DFT results

When holes in ordered BaSe0.25S0.75 [Cmmm, No. 65] is calculated with HSE06+SOC, the Seebeck coefficient at 900 K (doping 1e+18 per cm³) is 762 μV/K, the Seebeck coefficient at 900 K (doping 1e+19 per cm³) is 564 μV/K, the Seebeck coefficient at 900 K (doping 1e+20 per cm³) is 369 μV/K and the Seebeck coefficient at 900 K (doping 1e+21 per cm³) is 190 μV/K.
When Ga2GeTe [I-42d, No. 122] is calculated with r2SCAN+SOC (remark: The undoped crystal's own electrons and holes change the coefficient by 10 μV/K or more up to 10¹⁸ per cm³ at 900 K, and the second set's often at heavier doping and lower temperature too. Those values hang on the gap, and on giving electrons and holes the same relaxation time. r2SCAN usually makes a gap too narrow. HSE06 gives these bands a gap of 1.00 eV), the undoped carriers of each sign (600 K) is 1.7e+16 per cm³ and the undoped carriers of each sign (900 K) is 4.2e+17 per cm³.
When trimagnesium diphosphide [Ia-3, No. 206] is calculated with r2SCAN meta-GGA, the isochoric specific heat at 298 K is 0.815 J/(g K).
We ran HSE06+SOC on holes in YAg3S3 [R-3] and found that its Seebeck coefficient at 300 K (doping 1e+18 per cm³) is 529 μV/K, its Seebeck coefficient at 300 K (doping 1e+19 per cm³) is 338 μV/K, its Seebeck coefficient at 300 K (doping 1e+20 per cm³) is 195 μV/K and its Seebeck coefficient at 300 K (doping 1e+21 per cm³) is 70 μV/K.
We ran r2SCAN+rVV10 on LiUO2(AsO4)·4H2O [P4/n, No. 85] and found that its vibrational free energy (50 K) is 164 meV/atom, its vibrational free energy (100 K) is 162 meV/atom, its vibrational free energy (200 K) is 154 meV/atom, its vibrational free energy (298 K) is 140 meV/atom, its vibrational free energy (600 K) is 71 meV/atom and its vibrational free energy (1000 K) is -66 meV/atom.
We ran r2SCAN meta-GGA on K2MgMo2O8·2H2O [P-1] and found that its electron Frohlich coupling is 5.91 and its mean longitudinal polar phonon is 56 meV.
We ran r2SCAN+rVV10 on SrTeO3·H2O [P21/c, No. 14] and found that its highest mode slope is -44.3 cm-1/GPa, its highest mode Gruneisen parameter is -0.57, its least Gruneisen parameter of modes from 50 cm-1 is -0.9 and its bulk modulus is 42 GPa.
When MnSn2O6 [P42/mnm] (at 600 K) is calculated with r2SCAN+U, the median free path (heat carriers) is 42 nm, the median speed (heat carriers) is 3.8 km/s and the median lifetime (heat carriers) is 9.4 ps.
When intermetallic SrCuBi [P63/mmc, No. 194] is calculated with r2SCAN+rVV10, the mean phonon frequency (Sr) is 102 cm-1, the mean phonon frequency (Cu) is 119 cm-1 and the mean phonon frequency (Bi) is 83 cm-1.
When D022 HfGa3 [I4/mmm] is calculated with PBEsol+SOC, the superconducting temperature at other mu star (0.10) is 0.00 K and the superconducting temperature at other mu star (0.16) is 0.00 K.
We ran r2SCAN+rVV10 on BaGa2SiSe6 [P1, No. 1] and found that its mean on site force constant (Ba) is 28 N/m, its mean on site force constant (Ga) is 165 N/m, its mean on site force constant (Si) is 256 N/m and its mean on site force constant (Se) is 130 N/m.
We ran r2SCAN meta-GGA on La2MnZnAs2O2 [P-4m2, No. 115] (T = 300 K) and found that its median free path (heat carriers) is 33 nm, its median speed (heat carriers) is 2.4 km/s and its median lifetime (heat carriers) is 15 ps.
We ran r2SCAN meta-GGA on alpha-lead(II) orthovanadate and found that its elastic constant (C11) is 81.4 GPa, its elastic constant (C12) is 20.9 GPa, its elastic constant (C13) is 20.7 GPa, its elastic constant (C22) is 52.1 GPa, its elastic constant (C23) is 24.0 GPa and its elastic constant (C33) is 88.8 GPa.
When MgMo2O2(PO4)2 [P-1, No. 2] (T = 600 K) is calculated with r2SCAN+U, the median free path (heat carriers) is 6.7 nm, the median speed (heat carriers) is 3.4 km/s and the median lifetime (heat carriers) is 2.0 ps.
When TlTbSe2 (thallium terbium selenide) [R-3m, No. 166] (T = 300 K) is calculated with r2SCAN+rVV10, the lattice thermal conductivity (a) is 1.7 W/(m K), the lattice thermal conductivity (b) is 1.7 W/(m K) and the lattice thermal conductivity (c) is 1.3 W/(m K).
We ran r2SCAN meta-GGA on olivine-type CaMgGeO4 (T = 600 K) and found that its median free path (heat carriers) is 18 nm, its median speed (heat carriers) is 3.5 km/s and its median lifetime (heat carriers) is 4.5 ps.